[r2SCANh] Cd3 S1 Se4 Zn2 (space group No. 44): calculated band gap = 1.91 eV